Simulation summary

CrMo2Se4S2 (Pc)
functional: r2SCAN+rVV10
elastic constant (C11): 45.0 GPa
elastic constant (C12): 15.8 GPa
elastic constant (C13): 19.2 GPa
elastic constant (C22): 177 GPa
elastic constant (C23): 38.3 GPa
elastic constant (C33): 170 GPa

AuIn₄ (#68)
functional: DFT-r2SCAN
width of hyperbolic range: 0.00 eV
mean interband ε2 from 800 to 2500 nm: 68

Sr4AgAu (P4/mmm)
functional: DFT-r2SCAN
unscreened plasma energy of free electrons: 2.96 eV
least unscreened plasma energy over polarisations: 2.84 eV
lowest plasmon: 3.26 eV
width of clear window above plasmon: 0.00 eV
plasmonic quality −ε1/ε2 at 633 nm: 1.1
sunlight absorbed by an opaque piece: 37 %

YIr₂Si (#141)
functional: DFT-r2SCAN
interband ε2 (0.5 eV): 22
interband ε2 (0.75 eV): 25
interband ε2 (1 eV): 31
interband ε2 (1.25 eV): 33
interband ε2 (1.5 eV): 34
interband ε2 (2 eV): 22